DFT results

## 4H-SiC (P63mc), scandium–fluorine defect pair (Sc_Si–F_C), 4H polytype, charge +1, spin 1/2, on the hexagonal site of C and the quasi-cubic site of Si, about Cs symmetry, nucleus: C with 4 Si at 1.86 to 1.90 Å, 1.86 Å from the atom with the most spin, mean of 2 alike
hybrid DFT (HSE06) results
smallest-magnitude principal value of the ¹³C hyperfine tensor: 2.47 MHz
A(¹³C) principal value (second largest in magnitude): 2.57 MHz
¹³C hyperfine principal value Azz (largest in magnitude): 13.9 MHz
core spin-polarisation contribution to the ¹³C Fermi contact term: -2.97 MHz